Calculated properties

Q: What does r2SCANh give for Na32Mn7HfO32 [P1]?
A: The calculated band gap is 1.94 eV.

Task: estimate the r2SCAN result for a Ba2AgTe4(110) slab [P-4m2].
Answer: surface energy σ 0.42 J m⁻²

Q: What does rev-vdW-DF2 give for PdTe4 [Pmna]?
A: The magnetic moment is 0.00 μB/atom.

Q: What does MS2 give for NbPd4Pt4 [I4/mmm]?
A: The cell volume per atom is 14.9 Å3/atom.

Task: estimate the r2SCAN+rVV10 result for YCuTe2 [P2/m] (remark: another defect is cheaper).
Answer: minimum site-exchange energy of two unlike atoms 1.90 eV

Q: What does r2SCAN give for a Ba2AgScO4(001) slab [P4/mmm]?
A: The surface energy σ is 1.14 J m⁻².

Task: estimate the r2SCAN+rVV10 result for Zn2NBr [Pnma].
Answer: magnetic moment 0.00 μB/atom

Q: What does r2SCAN+rVV10 give for TaGeAs [P4/nmm]?
A: The cell volume per atom is 16.8 Å3/atom.

Task: estimate the r2SCAN result for LiCa2Ge2 [C2/m].
Answer: D_calc 3.36 g/cm³, energy relative to competing phases 20 meV atom⁻¹, energy of cohesion 3.34 eV/atom and density of states at the Fermi level 0.37 per eV per atom

Task: estimate the HSE06 result for orthorhombic perovskite PrInO3 (remark: 4f levels left out).
Answer: calculated minimum direct energy gap 4.28 eV and bandgap calculated with spin–orbit coupling (SOC) 4.28 eV

Q: What does r2SCAN give for Ru4Rh3 [P-3m1]?
A: The incompressibility is 312 GPa.

Task: estimate the r2SCAN result for Sc23TcSe24S24 [P1].
Answer: ΔE_f -1.63 eV/atom

Task: estimate the r2SCAN result for Sc2ZrC2 [R-3m].
Answer: cell volume per atom 16.3 Å3/atom

Q: What does r2SCAN give for Y6MgSi2S14 [P3]?
A: The ΔE_f is -1.93 eV/atom.

Task: estimate the derived from a search for surface states (r2SCAN) result for Ba2MgAsP [C2/m].
Answer: fraction of the bulk semilocal band gap retained at the surface 98 %

Q: What does r2SCAN give for a Na3B5O8S(110) slab [P2_1/c]?
A: The surface energy σ is 0.55 J m⁻².

Task: estimate the HSE06 result for Cu2MgSiSe3S [Cm].
Answer: calculated band gap 2.22 eV

Task: estimate the r2SCAN+rVV10 result for RuAsTe [P2_1/c].
Answer: incompressibility 137 GPa

Task: estimate the HSE06 result for Zr4Cu2N [Fd-3m].
Answer: cell volume per atom 16.6 Å3/atom

Q: What does r2SCAN give for ScHf4N5 [R-3m]?
A: The G is 167 GPa and the E-modulus is 414 GPa.

Q: What does r2SCAN give for PrCu2Si [Cmcm]?
A: The cell volume per atom is 18.1 Å3/atom.

Task: estimate the r2SCAN result for a neutral Se vacancy in CuGa2AsSe2 [I-4m2].
Answer: change in net magnetic moment per vacancy 0.00 μB

Q: What does r2SCAN give for YAg4Al2 [I4/mmm]?
A: The D_calc is 7.46 g/cm³, the energy relative to competing phases is 38 meV atom⁻¹, the energy of cohesion is 3.51 eV/atom and the density of states at the Fermi level is 0.38 per eV per atom.

Q: What does r2SCAN give for YZr3N4 [Cmmm]?
A: The weighted surface energy of the Wulff shape is 1.466 J m⁻², the flatness of the equilibrium crystal habit is 1, the elongation of the crystal's equilibrium form is 1, the sphericity (Wulff construction) is 0.81 and the E_f of a 5 nm nanoparticle is -1.770 eV/atom.

Q: What does band alignment in G0W0 (on r2SCAN's bands) give for the (0001) surface of Na2TiBr6 [R-3]?
A: The quasiparticle ionisation energy (IE) from G_0W_0 is 8.59 eV and the EA (G0W0) is 5.09 eV.

Q: What does r2SCAN give for TiCo4Ga3 [Im-3m]?
A: The ΔE_f is -0.30 eV/atom.

Q: What does HSE06 give for Cs3CuS2 [R-3c]?
A: The calculated minimum direct energy gap is 2.95 eV and the bandgap calculated with spin–orbit coupling (SOC) is 2.93 eV.

Q: What does BEEF-vdW, on RPBE's structures give for a NaCo4O8(0001) slab [R-3m] (remark: relaxed again to a volume 9% larger than its try's)?
A: The BEEF-vdW oxygen adsorption energy E_ads is 3.24 eV.

Q: What does r2SCAN+U give for RbCuO2 [Cmcm]?
A: The D_calc is 3.87 g/cm³ and the energy relative to competing phases is -32 meV atom⁻¹.

Task: estimate the r2SCAN result for interstitial aluminum (Al_i) in Hf5Si4 [P4_12_12] (remark: with one Si atom pushed out of its site).
Answer: insertion voltage for a single Al atom -0.94 V and relaxation volume Ω_rel of an interstitial aluminum atom 22.7 Å³

Task: estimate the the study of doping limits (r2SCAN+rVV10, against HSE06's band edges) result for BaLa2ZnS5 [I4/mcm].
Answer: E_CBM − E_pin for n-type doping -0.10 eV, p-type doping limit above the VBM 0.31 eV and max(n-type doping limit below CBM, p-type doping limit above VBM) 0.31 eV

Task: estimate the r2SCAN result for the (001) surface of MnSn4 [I4/mmm].
Answer: non-dissociative H2O adsorption energy with the r2SCAN functional -0.14 eV